Computed values

According to r²SCAN-D4/SMD//B3LYP-D4, the aqueous cleavage of the Si-H bond of Si(SiH3)(CH3)(OH)-H (a cluster model of silicon with carbon) by F⁻ (3 further explicit waters, etchant at 1 mol/L, associative path) (remark: this method missed its lab check; the change with temperature is unreliable) has a log10 of the Eyring rate per bond in s⁻¹ (80 °C, 1 mol/L of etchant) of 0.7.

According to DLPNO-CCSD(T)/CBS//B3LYP-D4 plus ωB97M-V/SMD solvation, the aqueous cleavage of the Si-Cl bond of Si(OH)3-Cl by OH⁻ (3 further explicit waters, etchant at 1 mol/L, direct path with no adduct) (remark: this method missed its lab check; the change with temperature is unreliable) has a log10 of the Eyring rate per bond in s⁻¹ (80 °C, 1 mol/L of etchant) of 6.9.

According to LC-ωPBE-D3(BJ)/SMD//B3LYP-D4, the aqueous cleavage of the Si-O bond of Si(OSiH3)2(CH3)-OSiH3 (a cluster model of a low-k organosilicate) by F⁻ with NH4⁺ (3 further explicit waters, etchant at 1 mol/L, its parts already together, associative path) (remark: this method missed its lab check; the change with temperature is unreliable) has a log10 of the Eyring rate per bond in s⁻¹ (80 °C, 1 mol/L of preassociated etchant) of -0.9.

According to r²SCAN-D4/SMD//B3LYP-D4, the aqueous cleavage of the Si-N bond of Si(NHSiH3)3-NH2 (a cluster model of silicon nitride) by H2O2 (keeping its O-O bond) (microsolvated by 3 extra waters, 1 mol/L etchant, associative route) (remark: this method missed its lab check; the change with temperature is unreliable; ωB97M-V's Si-N barriers are far below those from measured etch rates) has a log10 of the Eyring rate per bond in s⁻¹ (80 °C, 1 mol/L of etchant) of 4.6.

At the LC-ωPBE-D3(BJ)/SMD//B3LYP-D4 level, the aqueous cleavage of the B-N bond of B(NH2)(OH)-NHB(NH2)2 (a cluster model of boron nitride) by F⁻ (microsolvated by 3 extra waters, 1 mol/L etchant, associative route) (remark: this method missed its lab check; the change with temperature is unreliable) shows a log10 of the Eyring rate per bond in s⁻¹ (80 °C, 1 mol/L of etchant) of -4.0.

At the ωB97M-V/C-PCM//B3LYP-D4 level, the Si–C bond-breaking reaction of SiF$_{3}$-CH$_{2}$SiH$_{3}$ (a cluster modeling SiC or SiCO) with F⁻ in water (microsolvated by 3 extra waters, 1 mol/L etchant, associative route) (remark: this method missed its lab check; the change with temperature is unreliable) shows a log10 of the Eyring rate per bond in s⁻¹ (80 °C, 1 mol/L of etchant) of -5.1.

According to r²SCAN-D4/SMD//B3LYP-D4, Si-O bond breaking by acid hydrolysis (H$_{3}$O⁺, aqueous) in the SiF$_{3}$-OSi(OH)$_{2}$F cluster model of SiO$_{2}$ (microsolvated by 3 extra waters, 1 mol/L etchant, associative route) (remark: this method missed its lab check; the change with temperature is unreliable; probably too high, as the hydronium must stay beside the bond) has a log10 of the Eyring rate per bond in s⁻¹ (80 °C, 1 mol/L of etchant) of 1.8 and a log10 of the Eyring rate per bond in s⁻¹ (160 °C, 1 mol/L of etchant) of 1.8.

According to PBE0-D3(BJ)/SMD//B3LYP-D4, the aqueous Si(OH)$_{3}$-OSi(OH)$_{3}$ + F⁻ reaction (Si–O cleavage, SiO$_{2}$ cluster model) (1 further explicit water, etchant at 1 mol/L, associative path) (remark: this method missed its lab check; the change with temperature is unreliable; with so few waters the separated reactants lie too high, so the etchant seems too reactive) has a log10 of the Eyring rate per bond in s⁻¹ (80 °C, 1 mol/L of etchant) of 5.1.

At the ωB97M-V/C-PCM//B3LYP-D4 level, the aqueous cleavage of the Hf-O bond of Hf(OH)3-OZr(OH)3 (a cluster model of doped or mixed HfO2) by HCl (3 more waters included explicitly, 1 mol dm⁻³ etchant with its components already associated, metal first takes up the new ligand) (remark: this method missed its lab check; the change with temperature is unreliable; the metal has fewer neighbors than in many solids, so may react far more easily than its film; the metal may hold too few waters; ωB97M-V's barriers on metals are below measured ones; forms with a further bridge, which can be much lower, were left out) shows a log10 of the Eyring rate per bond in s⁻¹ (80 °C, 1 mol/L of preassociated etchant) of -3.1.

At the LC-ωPBE-D3(BJ)/SMD//B3LYP-D4 level, the aqueous cleavage of the Si-O bond of Si(CH3)3-OSi(OH)3 (a cluster model of a silylated oxide or low-k film) by acid hydrolysis with H3O⁺ (extra explicit H2O: 3, etchant: 1 mol/L, pathway: direct, no adduct) (remark: this method missed its lab check; the change with temperature is unreliable; probably too high, as the hydronium must stay beside the bond) shows a log10 of the Eyring rate per bond in s⁻¹ (80 °C, 1 mol/L of etchant) of -3.3 and a log10 of the Eyring rate per bond in s⁻¹ (160 °C, 1 mol/L of etchant) of -2.0.

According to PBE0-D3(BJ)/SMD//B3LYP-D4, the aqueous cleavage of the Si-O bond of Si(OH)2-O in the ring Si(OH)2O(Si(OH)2O)2 (a cluster model of strained SiO2) by H3PO4 (microsolvated by 3 extra waters, 1 mol/L etchant, associative route) (remark: this method missed its lab check; the change with temperature is unreliable) has a log10 of the Eyring rate per bond in s⁻¹ (80 °C, 1 mol/L of etchant) of 0.8 and a log10 of the Eyring rate per bond in s⁻¹ (160 °C, 1 mol/L of etchant) of 0.6.

According to ωB97M-V/C-PCM//B3LYP-D4, the aqueous cleavage of the Si-H bond of Si(GeH3)2F-H (a cluster model of SiGe) by OH⁻ (3 further explicit waters, etchant at 1 mol/L, associative path) (remark: this method missed its lab check; the change with temperature is unreliable) has a log10 of the Eyring rate per bond in s⁻¹ (80 °C, 1 mol/L of etchant) of 4.2.

At the r²SCAN-D4/SMD//B3LYP-D4 level, B–N bond cleavage in B(OH)$_{2}$-NHSiH$_{3}$ (a cluster model of SiBN) by HF together with H$_{3}$O⁺ in aqueous solution (with 3 extra water molecules treated explicitly, 1 mol L⁻¹ preassembled etchant, via an associative pathway) (remark: this method missed its lab check; the change with temperature is unreliable) shows a log10 of the Eyring rate per bond in s⁻¹ (80 °C, 1 mol/L of preassociated etchant) of 5.9.

According to r²SCAN-D4/SMD//B3LYP-D4, the aqueous oxidation of the Si-Si bond of Si(SiH3)(PH2)(OH)-SiH3 (a cluster model of silicon with phosphorus) by peracetic acid (stepwise oxidation mechanism, 3 additional explicit waters, etchant concentration 1 mol/L) (remark: this method missed its lab check; the change with temperature is unreliable) has a log10 of the Eyring rate per bond in s⁻¹ (80 °C, 1 mol/L of etchant) of 1.3.

According to LC-ωPBE-D3(BJ)/SMD//B3LYP-D4, the aqueous cleavage of the Ga-As bond of Ga(OH)2(H2O)-AsH2 (a cluster model of GaAs) by OH⁻ (1 further explicit water, etchant at 1 mol/L, hydrolysis) (remark: this method missed its lab check; the change with temperature is unreliable; the metal has fewer neighbors than in many solids, so may react far more easily than its film; the metal may hold too few waters; with so few waters the separated reactants lie too high, so the etchant seems too reactive; ωB97M-V's barriers on metals are below measured ones) has a log10 of the Eyring rate per bond in s⁻¹ (80 °C, 1 mol/L of etchant) of -1.3.

According to ωB97M-V/C-PCM//B3LYP-D4, aqueous hydrolysis of the silicon–nitrogen bond by H2O in silicon nitride modeled as the Si(NHSiH$_{3}$)$_{2}$(OH)-NHSiH$_{3}$ cluster (direct mechanism in pure water, no adduct, 3 extra explicit H2O) (remark: this method missed its lab check; the change with temperature is unreliable; ωB97M-V's Si-N barriers are far below those from measured etch rates) has a log10 of the Eyring rate per bond in s⁻¹ (80 °C, in pure water) of -4.3 and a log10 of the Eyring rate per bond in s⁻¹ (160 °C, in pure water) of -2.7.